| Compound | System | Method | Remark | Result |
|---|---|---|---|---|
| N on O's site near the interface of amorphous Al2O3 on amorphous InGaZnO4 | 0.2 Å into the amorphous InGaZnO4 from interface 1 | HSE06 hybrid DFT | one site in one model; a metastable level; includes a wider rearrangement of the stack; this method missed its lab check | thermodynamic transition level ε(+3/+2) relative to the valence band maximum of amorphous InGaZnO4 1.51 eV |
| V_O+2H near the interface of a-SiO2 on a-InGaZnO4 (model 2) | 5.7 Å into the amorphous SiO2 from interface 2 | HSE06 hybrid DFT | one site in one model; one charge is only metastable; the passivant doesn't stay bonded at the defect; includes a wider rearrangement of the stack; an unsure charge correction; this method missed its lab check | thermodynamic transition level ε(+4/+2) relative to the valence band maximum of amorphous InGaZnO4 2.92 eV |